Computed values

- α-PbO2-type TiO2 with 1 Ga for Ti and 1 Cl for O in 16 formula units, lowest arrangement found, stress-free, space group P1: r2SCAN+rVV10 (remark: not checked against measurements; the α-PbO2-type cell's phonons weren't tested) smallest lattice constant 4.568 angstrom, second-longest lattice constant 4.914 angstrom, maximum lattice parameter 5.541 angstrom, Vf.u. 31.09 Å3, Δr_max from ideal atomic positions 0.36 angstrom
- m-HfO2, C_O-Zr_Hf associate, charge +3, spin 1/2, on the O site with 3 Hf at a mean 2.08 Å, about C1 symmetry, nucleus: O with 1 C at 1.38 Å, 1 Hf at 2.19 Å and 1 Zr at 2.22 Å, 1.38 Å from the atom with the most spin: r2SCAN on HSE06 geometries eQV_zz/h at the ¹⁷O nucleus -7.36 MHz, Voronoi spin population of the atom 0.104 electrons
- CoSi2 (space group Fm-3m), O trapped at a vacancy of Si, O next to 1 Si and 2 Co: RPBE on rescaled r2SCAN geometries (remark: not checked against measurements) interstitial O–vacancy binding energy without zero-point correction (positive = attractive) 0.48 eV, zero-point-corrected vacancy binding energy E_bind of interstitial O (ZPE from r2SCAN, positive when binding is favorable) 0.47 eV
- NH2NH adsorbed on CH2CHCHCH2-precovered Mo(110) with 1.8 CH2CHCHCH2 per nm², cell cross-section 1.12 nm^2: rev-vdW-DF2 (remark: the layer has a lower arrangement that the search missed) sum of net atomic Bader charges over the adsorbate -0.51 e, ΔΦ (after minus before adsorption) -0.56 eV, harmonic ν_max of the adsorbate 3337 cm⁻¹
- amorphous In-Ga-Zn oxide (In:Ga:Zn = 1:3:2), Ga atom (bonded to 5 O; 2.68 Å from the defect) at interstitial H (charge -1; as a hydroxyl; nearest metals Ga at 2.5 Å, Zn at 2.5 Å, Zn at 2.6 Å, Ga at 2.7 Å and In at 2.9 Å): HSE06 on r2SCAN geometries (remark: such values missed their lab check; a learned potential made the glass; metals trap two of the electrons, and in HSE06 such forms are almost never as stable as charge +1; includes a lasting rearrangement of the glass) ⁷¹Ga QCC (C_Q) 16.0 MHz
- In-Ga-Zn oxide (amorphous, 2:1:3 metal atomic ratio), O atom (of a hydroxyl; neighbours Ga at 1.95 Å (which has 5 O), In at 2.15 Å (6 O); H at 1.011 Å; 1.01 Å from the defect) at interstitial H (charge -1; as a hydroxyl; nearest metals Ga at 2.3 Å, In at 2.7 Å, Zn at 2.7 Å, In at 2.9 Å and In at 3.0 Å): HSE06 on r2SCAN geometries (remark: such values missed their lab check; a learned potential made the glass; the structure isn't a minimum in HSE06; it may ionize in a larger cell; metals trap two of the electrons, and in HSE06 such forms are almost never as stable as charge +1) ¹⁷O quadrupolar coupling constant C_Q 4.63 MHz, EFG asymmetry parameter η 0.69
- interstitial O in amorphous Ga-Zn oxide (Ga:Zn = 1:2), at a site where it rests at charge 0 as a peroxide ion, with O bonded to Ga at 1.86 Å, Zn at 2.09 Å, and O bonded to Zn at 1.91 Å, Zn at 2.12 Å: HISS (remark: a learned potential made the glass; not checked against measurements, and a related check on crystals missed; a single hole may be bound too weakly; one site in one model; includes a lasting rearrangement of the glass; a lower form of another sort isn't counted) (0/-1) charge transition level below the CBM 1.36 eV, (-1/-2) charge transition level below the CBM 2.04 eV, (0/-1) charge transition level above the VBM 2.30 eV, (-1/-2) charge transition level above the VBM 1.61 eV
- interstitial N atom in the vicinity of the SiO2/Si3N4 interface, 1.1 Å into the amorphous SiO2 from interface 2, bonded to 1 N + 1 Si at charge +1, bonded to 3 Si at charge -3, Fermi level at the VBM of amorphous Si3N4, against N2 molecules: HISS (remark: one site in one model; includes a wider rearrangement of the stack; the defect moves or rebonds away from this site; not converged with the cell's size; an unsure charge correction; not checked against measurements) E^f (q = -3) 11.09 eV
- gaseous TiCl3(OPh), name: trichloro(phenoxo)titanium: G0W0@ωB97X-D3(BJ)//ωB97X-D3(BJ) (remark: not checked against measurements) BE of occupied level 19 (levels counted from the highest, degeneracies grouped) 16.9 eV, BE of occupied level 20 (levels counted from the highest, degeneracies grouped) 18.1 eV, BE of occupied level 21 (levels counted from the highest, degeneracies grouped) 20.0 eV, BE of occupied level 22 (levels counted from the highest, degeneracies grouped) 20.4 eV, BE of occupied level 23 (levels counted from the highest, degeneracies grouped) 23.7 eV, BE of occupied level 24 (levels counted from the highest, degeneracies grouped) 24.1 eV
- hydroxylated α-cristobalite SiO2(101) (single silanols, 4.9 OH/nm²), reaction Ta-O-H* + GaMe3 → Ta-O-GaMe2* + CH4 (next cycle's ligand exchange; following O-H* + TaCl5 → O-TaCl4* + HCl and then O-TaCl4* + H2O → O-TaCl3(OH)* + HCl and then O-TaCl3(OH)* + H2O → O-TaCl2(OH)2* + HCl and then O-TaCl2(OH)2* + H2O → O-TaCl(OH)3* + HCl and then O-TaCl(OH)3* + H2O → O-Ta(OH)4* + HCl; the grafted Ta is bonded to one O and one OH of the surface), slab area 1.63 nm² per cell: rev-vdW-DF2//r2SCAN+rVV10 (remark: not checked against measurements) reactant adsorption energy (negative if bound) -0.86 eV, reaction energy ΔE at the best site sampled, with reactants and products at infinite separation -1.81 eV
- wet-etch step in which aqueous H3O⁺ hydrolyzes the Si-C bond of a Si(OH)3-CH2Si(OH)3 cluster representing SiC or SiCO, 3 additional explicit water molecules, 1 M etchant, dissociative pathway: ωB97M-V/SMD//B3LYP-D4 (remark: this method missed its lab check; probably too high, as the hydronium must stay beside the bond) Gibbs free energy barrier at 25 °C (largest rise from the reactants or any preceding minimum) 164.2 kJ mol⁻¹, log10(k_Eyring/s⁻¹) per bond at 25 °C with 1 mol/L etchant -16.0, Eyring log(k2/M⁻¹ s⁻¹) per bond at 25 °C and infinite dilution -16.0
- the reaction Cu(CH3)* + H* → Cu* + CH4* on Al/Cu-terminated η2-CuAl(001) (axes b < c < a): harmonic transition-state theory on rev-vdW-DF2 (remark: this method missed its lab check on barriers; a lower minimum lies just before the saddle) log10 k_fwd (s⁻¹ per site, unit coverages) at 200 °C 1.8, log10 k_fwd (s⁻¹ per site, unit coverages) at 300 °C 3.9, log10 k_fwd (s⁻¹ per site, unit coverages) at 400 °C 5.4
- oxygen vacancy near the GeO2/Ge(110) interface, d = 0.3 Å from interface 1 into a-GeO2, local coordination 2 × Ge: TASK (remark: one site in one model; one charge is only metastable; the carrier is trapped on other atoms nearby; a charge may be bound only by the small cell; the same calculation in HSE06 missed its lab check) Fermi energy relative to the Ge VBM at which charge states -1 and -2 are equally stable -0.62 eV
- In-Ga-Zn oxide (amorphous, 10:1:1 metal atomic ratio), O atom (bonded to 3 In and 1 Ga; 3.67 Å from the defect) at two interstitial H from a split H2 (charge 0; as one H on metal and a hydroxyl; the metals nearest to either H are In at 1.9 Å, In at 2.0 Å, In at 2.5 Å, In at 2.6 Å and In at 2.7 Å): r²SCAN (remark: not checked against measurements; a learned potential made the glass; with the core hole its sign may differ) initial-state contribution to the O 1s binding energy shift from the average over O atoms in the defect-free film 0.47 eV, initial-state O 1s core-level binding energy shift relative to the same atom in the defect-free structure -0.01 eV
- bare monoclinic WO3(001), ordered monolayer of the carboxylic acid C12H25NO2 (R-COOH → RCOO* + H*, R = 11-aminoundecyl, H* on a surface anion), 1.84 molecules per nm², 1 per cell: r2SCAN+rVV10 on rev-vdW-DF2 geometries (remark: this kind of calculation missed its lab check; such changes were mostly too negative; protons moved, so the layer isn't quite the equation's product) ΔWF upon coating (vacuum-level offset, band bending not included) -0.94 eV
- monoclinic ZrO2 (space group P21/c), Nb on Zr's site next to Si on Zr's site, charge 0, spin 1/2, about C1 symmetry, nucleus: Nb with 7 O at 2.00 to 2.51 Å, part of the defect and with the most spin: DD-PBE0 on HSE06 geometries Voronoi spin population of the atom 0.738 electrons